According to r2SCAN meta-GGA, ordered AlP0.2Sb0.8 [I-4] (-2.4% equibiaxial strain in (001)) has a strain normal to the (001) plane of 2.232 %.